Simulation summary

La2CuZrO6 (space group #11) was studied in r2SCAN meta-GGA, where its hole mass (along c) equals 0.88 m_e, its hole mass (normal to the bc plane) equals 3.8 m_e and its hole mass (along b) equals 4.3 m_e.
C10H12AgAsF6N4 (space group C2/c) was studied in r2SCAN+rVV10, where its hole mass (along [10−1]) equals 2.5 m_e, its hole mass (at 7° from [101]) equals 10 m_e and its hole mass (along b) equals 16 m_e.
Within r2SCAN meta-GGA, NpTaO6 (space group #12) is found to have a hole mass (at 17° from c) of 2.1 m_e, a hole mass (along b) of 2.2 m_e and a hole mass (at 17° from the normal to the bc plane) of 7.5 m_e.
Within r2SCAN+rVV10, C3H5N5 (space group #14) is found to have a hole mass (at 16° from a) of 5.5 m_e, a hole mass (at 16° from the normal to the ab plane) of 18 m_e and a hole mass (along b) of 27 m_e.
AlF3 (aluminium trifluoride) (space group #129) was studied in r2SCAN meta-GGA, where its hole mass (in the ab plane) equals 3.7 m_e and its hole mass (along c) equals 19 m_e.
C26H42N4 (space group P-1) was studied in r2SCAN+rVV10, where its hole mass (at 8° from the normal to the bc plane) equals 10 m_e and its hole mass (at 4° from b) equals 14 m_e.
K4Mn2O7 (space group #12) was studied in r2SCAN+U, where its hole mass (at 9° from [101]) equals 5.6 m_e, its hole mass (along b) equals 9.6 m_e and its hole mass (at 12° from [10−1]) equals 19 m_e.
USeCl (space group #2) was studied in r2SCAN+rVV10, where its hole mass (at 14° from [101]) equals 3.0 m_e, its hole mass (at 21° from a) equals 7.8 m_e and its hole mass (at 6° from the normal to the ac plane) equals 13 m_e.
Within r2SCAN meta-GGA, ZnSO4 (zinc(II) sulfate) (space group #63) is found to have a hole mass (along c) of 1.8 m_e, a hole mass (along b) of 1.9 m_e and a hole mass (along a) of 2.0 m_e.
C10H11CdNO8 (space group #2) was studied in r2SCAN+rVV10, where its hole mass (at 18° from c) equals 8.0 m_e and its hole mass (at 11° from [1−10]) equals 32 m_e.
Within r2SCAN meta-GGA, NH4Sb4F13 (space group #82) is found to have a hole mass (in the ab plane) of 6.9 m_e and a hole mass (along c) of 5.7 m_e.
Gd3IO8 (space group #63) was studied in r2SCAN meta-GGA, where its hole mass (along a) equals 2.4 m_e, its hole mass (along c) equals 3.3 m_e and its hole mass (along b) equals 3.6 m_e.